CaPuO4 [R-3m], neutral O vacancy (10-fold site), 24-atom cell, from the pure elements by r²SCAN -> E_f -0.40 eV
K2BaThS4 [P2/m], antimony atom occupying a sulfur lattice site (Sb_S) (next to 2 Ba, 3 K and 1 Th), substituted fraction x = 1/16 by PBEsol -> substitution energy 3.73 eV
TiMo6Al [Pm-3], silicon atom occupying an aluminum lattice site (Si_Al), substituted fraction x = 1/4 by MACE-MPA-0 (machine-learned potential) -> substitution energy -0.31 eV
Co4Zn [I4/m], (110) surface, 11.8 Å film by r²SCAN -> net magnetic moment μ 1.44 μ_B/atom
SnSi7C2Ge6 [Imm2], neutral oxygen interstitial (O_i), 32-site supercell by PBEsol -> average DOS within approximately ±0.4 eV of the Fermi level 0.195 states/eV per atom
TiV3 [P4/nmm], (1 0 1) face, slab thickness = 8.7 Å by r²SCAN -> WF 3.67 eV
Y2Sc2CSn2 [I4/mmm] by PBEsol -> incompressibility 82 GPa
Cu4ZrS4 [I-42m], (0 0 1) face, slab thickness = 16.0 Å by LDA -> CBM depth below vacuum 4.65 eV
CoAsS [Pmn2_1], (0 1 0) face, slab thickness = 4.5 Å by HSE06 -> average DOS within approximately ±0.2 eV of the Fermi level 0.346 states/eV per atom
PbCO2Cl [C2/m], (1 1 0) face, slab thickness = 12.4 Å by HSE12s -> CBM depth below vacuum 3.03 eV
La2CuAuIn6 [Amm2] by vdW-DF-cx -> calculated E_gap 0.00 eV
Ti2VAu [P4_2/mmc] by PBEsol -> average DOS within approximately ±0.4 eV of the Fermi level 1.012 states/eV per atom